First-principles data

Ga2Al3NP4 in Cm, (010) surface, 3.7 Å film
functional: PBE
electron affinity: 3.7 eV

WGeSi in Cmmm, (100) surface, 9.3 Å film
functional: r²SCAN
work function φ: 4.4 eV

Sc3InGa2N6 in P3m1, neutral Ga vacancy (site 1 of 2), 48-atom cell
functional: B3LYP
calculated widest DOS gap near the Fermi level EF: 0.756 eV
calculated energy gap between occupied and unoccupied states: 0.000 eV
net spin magnetic moment per cell: 1 μB
highest spin moment of any atom: 0.283 μB

rock-salt PbSe(110) in Fm3̄m, cubic, film 6.6 angstroms in thickness
functional: rVV10
remark: doubtful: it includes the strain energy of another functional's geometry
E_surf: 0.7 J/m^2

PtTe in R3̄m, rhombohedral, Sb substituting for Te (Sb_Te), doped with 7.14% antimony
functional: rSCAN
N(E) within ~0.4 eV of EF: 0.432 states/eV per atom

ordered W₀.₅Mo₀.₅Te₀.₅S₁.₅, nanosheet
functional: PBEsol
remark: doubtful
ionization potential: 5.0 eV

ordered HfGe₀.₅Si₀.₅O₄ in I4̄, tetragonal
functional: SevenNet-l3i5+D3(BJ) (machine-learned potential)
modulus of rigidity (Hill average): 93.32 GPa
polycrystalline Young's modulus (Hill): 247.3 GPa
c11: 391.9 GPa
c12: 189.3 GPa
c13: 156.4 GPa
c33: 341.8 GPa

Ca4Mg3PbGe4 in P-43m
functional: PBE
volume: 27 A^3/atom

ordered Cd₀.₆Hg₀.₄Se₀.₄Te₀.₆ in Cm, monoclinic, neutral antisite Te on the Se sublattice (Te_Se) (next to 4 Cd), 30-atom cell, μi = μi(pure element)
functional: PBE+D3(BJ)
remark: doubtful: it includes the strain energy of another functional's geometry
formation enthalpy: 0.4 eV

SnCuO₂ in P4mm, tetragonal
functional: PBE+D3(BJ)
N(E) within ~0.2 eV of EF: 0.452 states/eV per atom
average vF: 3.312 10⁵ m/s

monoclinic KO₃Cl(010), film 8.4 angstroms in thickness
functional: HSE06@PBE
ionization potential: 7.7 eV

Ni₂MnFe in P4/mmm, tetragonal
functional: PBE
c44: 108.7 GPa
highest spin moment of any atom: 3.380 μB
νH: 0.301
vL (polycrystal): 5.584 km s⁻¹
transverse sound velocity vt of the polycrystalline aggregate: 2.978 km s⁻¹
elastic-constant Debye temperature TD: 434.5 K

CoCuAl in P3m1, trigonal
functional: MACE-MPA-0 (machine-learned potential)
modulus of rigidity (Hill average): 55.93 GPa
polycrystalline Young's modulus (Hill): 147.7 GPa
c11: 213.9 GPa
c12: 94.50 GPa
c13: 90.00 GPa
c33: 259.7 GPa

Fe₃Ni₂, (001)-oriented film, ~13 Å slab cut parallel to the {100} planes of the tetragonal parent structure
functional: PBEsol
work function φ: 4.6 eV

HfSSe in P3m1, sheet, 4 layers
functional: PBE+D3(BJ)
ionization potential: 5.7 eV

Al₁₂P₉SbAs₂ in Cm, monoclinic
functional: r²SCAN
ρ: 2.809 g cm⁻³
mean nearest-neighbour distance: 2.386 Å
length of lattice vector a: 6.812 Å
b: 11.80 Å
cell length c: 13.06 Å
lattice parameter β (conventional cell): 100.0 degrees

TiMoSe₂Te₂ in P3m1, trigonal, neutral Te monovacancy (V_Te) (next to 3 Ti), 24-atom cell, μi = μi(pure element)
functional: r²SCAN+D3(BJ)
formation enthalpy: 0.8 eV

Ni₃Sn₂Sb₂ in C2/m, monoclinic
functional: PET-OMat-S (machine-learned potential)
volume: 18 A^3/atom

InCu₃O₂(0001) in R3̄m, rhombohedral, film 13.1 angstroms in thickness
functional: PBE
E_surf: 0.1 J/m^2

NaAlSi in P4/nmm, under +0.75% of biaxial strain in the (001) plane
functional: PBEsol+D3(BJ)
N(E) within ~0.4 eV of EF: 0.152 states/eV per atom

ordered Ba₁.₅Sr₀.₅H₃NSe₆ in P6̄, hexagonal, P substituting for Se (P_Se) (2-fold site), on 1 of 12 sublattice sites
functional: SCAN
remark: doubtful: it includes the strain energy of another functional's geometry
substitution energy: 0.6 eV

CuSe₂(100) in Pnnm, orthorhombic, film 7.4 angstroms in thickness
functional: optB88-vdW
remark: doubtful: it includes the strain energy of another functional's geometry
E_surf: 0.6 J/m^2

spinel CdAl₂S₄, Mg substituting for Al (Mg_Al), doped with 6.25% magnesium
functional: PBEsol
length of lattice vector a: 10.27 Å
mean distance between the dopant and its 6 nearest neighbours: 2.557 Å
relative change in volume per atom: 0.547 %

ordered MgGa₀.₅Al₁.₅O₄ in C2/m, monoclinic, neutral H at an interstitial site (Hᵢ), 28-atom supercell
functional: SCAN
calculated widest DOS gap near the Fermi level EF: 3.499 eV
calculated energy gap between occupied and unoccupied states: 0.000 eV